DFT results

When a vacancy of O next to a vacancy of O in ZrSiO4 in I41/amd (charge 0) is calculated with r2SCAN (remark: such values missed their lab check), the initial-state contribution to the O 1s XPS binding-energy shift from the pristine crystal, averaged over 2 atoms 2.4 Å from the defect centre is -0.15 eV, the initial-state contribution to the O 1s XPS binding-energy shift from the pristine crystal, averaged over 2 atoms 2.5 Å from the defect centre is 0.04 eV, the initial-state contribution to the O 1s XPS binding-energy shift from the pristine crystal, averaged over 2 atoms 3.1 Å from the defect centre is 0.24 eV, the initial-state contribution to the O 1s XPS binding-energy shift from the pristine crystal, averaged over 4 atoms 3.8 Å from the defect centre is 0.07 eV and the initial-state contribution to the O 1s XPS binding-energy shift from the pristine crystal, averaged over 2 atoms 4.0 Å from the defect centre is 0.02 eV.

When an O atom (bonded to 2 Ga and 2 Zn; 2.52 Å from the defect) at interstitial H (charge -1; as H on metal; nearest metals Ga at 1.7 Å, Zn at 1.8 Å, Zn at 2.7 Å, Ga at 3.0 Å and Ga at 3.1 Å) in non-crystalline In–Ga–Zn oxide with [In]:[Ga]:[Zn] = 2:2:1 is calculated with r2SCAN (remark: such values missed their lab check; a learned potential made the glass; usually not the lowest form at this charge), the electric quadrupole coupling constant C_Q of the O-17 nucleus is -2.88 MHz and the EFG asymmetry parameter η is 0.72.

When the gas-phase ion-pair formation e⁻ + W(CO)5(CNMe) → W(CO)5⁺ + CNMe⁻ (as loosely held pieces) + e⁻ (CNMe: methyl isocyanide) is calculated with r2SCAN-D4//ωB97X-D3(BJ) (remark: not checked against measurements), the thermochemical threshold at 0 K is 10.89 eV.

We ran r2SCAN on a defect pair of a substitutional Se dopant and a substitutional B dopant in Si-I (charge +1, C3v symmetry, local vibrational mode: the only one, 2-fold degenerate) and found that its wave number within the harmonic approximation is 663 cm-1, its harmonic wavenumber for a supercell of 64 lattice sites is 672 cm-1 and its harmonic local-mode frequency with boron-10 substituted for the defect's boron-11 atom is 689 cm-1.

We ran r2SCAN+rVV10 on a surface Al atom (bonded to 6 Ni and 2 Al, and to F of the adsorbate; 0.2 Å above the adsorbate-free surface's top heavy atom; one of 2 alike) beside intact adsorbed SiF4 on clean NiAl(110) surface (adsorbed at a surface density of 1.08 × 10¹⁴ per cm²) (remark: partly dissociated, with a bond stretched by over 18%) and found that its shortest Al–Ni bond length is 2.50 Å, its max. Al-Ni bond distance is 2.72 Å, its minimum bond distance r$_{min}$(Al–Al) is 2.88 Å, its upper end of the Al–Al bond-length range is 2.90 Å and its substrate–adsorbate bond distance d(Al–F) is 1.83 Å.

We ran HSE06-D3(BJ)//r2SCAN+rVV10 on the reaction Al* + 3 F* + 3 HNMe2(g) → Al vacancy + Al(NMe2)3(g) + 3 HF(g) at a top Al atom (originally bonded to 5 F) on amorphous form of AlF$_3$ (cell area 1.39 nm²) (remark: r2SCAN+rVV10 missed its lab check on which materials etch; one site of one small amorphous model) and found that its energy of the overall reaction per atom removed is 6.91 eV.

We ran transition-state theory on rev-vdW-DF2//r2SCAN+rVV10 on the reaction CF3C2H4SH → C3H4F3S* + H* (by S-H scission) on bare Mo(110) (1.12 nm² cell, gas at 10 Pa) (remark: this method missed its lab check on sticking probabilities) and found that its log10 of net reaction events per site per second at 150 °C, disregarding competing reactions is 4.4, its log10 of net reaction events per site per second at 250 °C, disregarding competing reactions is 4.3, its log10 of net reaction events per site per second at 350 °C, disregarding competing reactions is 4.3 and its log10 of net reaction events per site per second at 450 °C, disregarding competing reactions is 4.2.

We ran rev-vdW-DF2//r2SCAN+rVV10 on the reaction HCl(g) → HCl(surface, split or whole) on hydroxylated α-Al$_2$O$_3$(0001) with 15.3 bridging OH/nm², after adsorption of 2.9 HCl/nm² (cell area 1.37 nm²) (remark: not checked against measurements) and found that its mean energy of reaction for building up this coverage from zero is -0.75 eV and its mean ΔE$_{rxn}$ from 1.5 nm⁻² up to this coverage is -0.62 eV.

When the F-43m phase of InP with Ge-for-P substitution at 6.25% of the P positions (doping level 1.2×10²¹ cm⁻³) (periodically arranged neutral impurities, cell dimensions from r2SCAN+rVV10 for the undoped crystal, no spin-orbit interaction) is calculated with LAK on r2SCAN geometries (remark: not checked against measurements), the Ω$_{cell}$ × rms hole–dopant matrix element M$_{kk}$′ for k and k′ 0.76 Å⁻¹ apart at 0.25 eV from the band edge is 170 eV Å³.

When an individual Cu ad-atom on Cu(100) whose topmost layer has one in four atoms replaced by Mg is calculated with transition-state theory on PBEsol with r2SCAN+rVV10's prefactor (remark: not checked against measurements; the adatom is metastable, as it's lower once it enters or rearranges the surface; the added element's arrangement is assumed; the prefactor is assumed, and may be tenfold off), the exchange rate per path with a surface atom at 25 °C is 1.9e+06 s⁻¹, the exchange rate per path with a surface atom at 100 °C is 4.1e+07 s⁻¹, the exchange rate per path with a surface atom at 250 °C is 1.3e+09 s⁻¹ and the exchange rate per path with a surface atom at 400 °C is 9.3e+09 s⁻¹.

When interstitial Mo in 3C-SiC in F$\bar{4}$3m (μ$_i$ = μ$_i$(pure element) for every species) is calculated with HSE06 (remark: a lower state may be missing; a hybrid suits this metal reservoir poorly; not checked against measurements), the defect formation energy E^f for a mid-gap Fermi level is 8.57 eV, the most stable charge state with the Fermi level at midgap is 1 e, the defect formation energy of the +3 charge state for E$_F$ at the valence band edge is 6.12 eV, the defect formation energy of the +2 charge state for E$_F$ at the valence band edge is 6.62 eV, the defect formation energy of the +1 charge state for E$_F$ at the valence band edge is 7.46 eV and the defect formation energy of the 0 charge state for E$_F$ at the valence band edge is 9.03 eV.

When the gas-phase reaction Ti(OMe)3(OiPr) → Ti(OH)(OMe)3 + propene is calculated with PBE0-D3(BJ), the transition-state imaginary wavenumber (magnitude) is 1406 cm-1, the breaking C-H bond length in the transition state is 1.248 Å, the breaking O-C bond length in the transition state is 2.182 Å and the R$_{TS}$(O-H) for bond formation is 1.461 Å.

We ran harmonic transition-state theory on rev-vdW-DF2 on the reaction SiN(C(CH3)(NCH3))(CH3)* → Me-amd* + Si* on Ni-terminated δ-Ni2Si(100) (axes b < a < c) (Me-amd: N,N'-dimethylacetamidinate) (remark: this method missed its lab check on barriers; the surface itself rearranges) and found that its base-10 logarithm of the forward reaction rate constant in s⁻¹ at 200 °C is 6.1, its base-10 logarithm of the forward reaction rate constant in s⁻¹ at 300 °C is 7.2, its base-10 logarithm of the forward reaction rate constant in s⁻¹ at 400 °C is 7.9 and its base-10 logarithm of the per-site reverse rate constant in s⁻¹ at 300 °C and unit coverages is 9.0.

We ran r2SCAN with HSE06 band edges on a Hf-on-Zr substitution in m-ZrO$_2$ (dopant-favourable growth limit, (Δμ_Hf, Δμ_Zr) = (-0.57, -0.41) eV with respect to the elements) (remark: not checked against measurements) and found that its defect formation energy of the 0 charge state for E$_F$ at the valence band edge is 0.01 eV and its defect formation energy E^f for a mid-gap Fermi level is 0.01 eV.

We ran rev-vdW-DF2 on O loss from RuO(MeC(NMe)2)* on Ru(0001) giving Ru(MeC(NMe)2)* + O* (Me-amd: N,N'-dimethylacetamidinate) (remark: this method puts whole depositions too far uphill) and found that its reaction energy with each species adsorbed separately is -0.16 eV.

When a Zn atom (bonded to 4 O at 1.89 to 2.06 Å) (the higher in coupling of 2 such) in amorphous-phase InGaZnO$_4$ (defect-free quenched configuration #4) is calculated with r2SCAN with semicore states (remark: such values missed their lab check; a learned potential made the glass), the ⁶⁷Zn quadrupole coupling constant (C_Q) is -18.1 MHz.

We ran DD-r2SCAN on Si on N's site in β-Si3N4 in P63/m (in its lowest form at each charge) (remark: not checked against measurements) and found that its relaxation volume ΔV$_{rel}$ of the +2 charge state, Fermi energy at the valence band edge is 14.6 Å3 and its relaxation volume in charge state +2 with the Fermi level at the conduction band minimum is 19.1 Å3.

When cubic Nb in Im$\bar{3}$m (under uniaxial tension along [100], all other stress components relaxed) is calculated with r2SCAN (remark: past the first instability in r2SCAN), the ε$_{trans}$ along [010] at ε$_{axial}$ = +20% is -5.9 %.

When the aqueous-phase oxidation of Si(OH)$_3$-SiH$_2$OH (a model cluster for silicon) by HO$_2$⁻ at the Si-Si bond (stepwise oxidation mechanism, 3 additional explicit waters, etchant concentration 1 mol/L) is calculated with DLPNO-CCSD(T)/CBS//B3LYP-D4 plus ωB97M-V/SMD solvation (remark: this method missed its lab check; rough, as its top isn't a saddle), the Gibbs free energy barrier at 25 °C (largest rise from the reactants or any preceding minimum) is 29.4 kJ/mol and the log10 of the Eyring rate constant per bond (s⁻¹) at 25 °C and 1 M etchant is 7.6.

We ran PBE0-D3(BJ)//ωB97X-D3(BJ) on gaseous SnCl (name: tin monochloride) (remark: not checked against measurements) and found that its vertical ionization potential is 7.26 eV, its adiabatic ionization energy is 7.19 eV, its EA (vertical) is 1.25 eV, its EA_ad is 1.38 eV and its vertical detachment energy (VDE) of the anion is 1.47 eV.

When the gas-phase dissociation Et2S2 → CH3CH2SS + C2H5 (parent molecule: diethyl disulfide) is calculated with PBE0-D3(BJ)//ωB97X-D3(BJ) (remark: not checked against measurements), the dissociation energy at 0 K is 2.36 eV.

We ran r2SCAN+rVV10 on Ca/Si co-substituted wurtzite AlN with cation-site fractions of 8.33% Ca and 8.33% Si ((0001) film, +2% biaxial strain, one Al$_{40}$Ca$_4$Si$_4$N$_{48}$ SQS) and found that its unit-cell volume per cation site is 22.06 Å3, its c/a lattice parameter ratio is 1.550, its mean wurtzite u value is 0.3877 and its in-plane film stress, averaged over the two in-plane directions (tensile > 0) is 7.6 GPa.

When cubic Ir in Fm$\bar{3}$m (under (111)[$\bar{1}$$\bar{1}$2] shear, all other stress components relaxed) is calculated with r2SCAN, the energy increase ΔE relative to the unsheared crystal at 1.4% shear strain is 1.9 meV/atom, the energy increase ΔE relative to the unsheared crystal at 3.5% shear strain is 11.9 meV/atom, the energy increase ΔE relative to the unsheared crystal at 7% shear strain is 47.9 meV/atom, the energy increase ΔE relative to the unsheared crystal at 10.5% shear strain is 106.6 meV/atom and the energy increase ΔE relative to the unsheared crystal at 14% shear strain is 184.4 meV/atom.

When the CO$_2$–ScSi(010) adsorption system (scandium/silicon surface termination, Miller indices in the c < a < b setting) is calculated with optB88-vdW//rev-vdW-DF2 (remark: the same calculation in rev-vdW-DF2 missed its lab check on binding energies; the program warned about an electronic state), the adsorption free energy in the harmonic approximation at 200 °C and 10 Pa is -1.23 eV, the adsorption free energy in the harmonic approximation at 300 °C and 10 Pa is -0.98 eV and the adsorption free energy in the harmonic approximation at 400 °C and 10 Pa is -0.73 eV.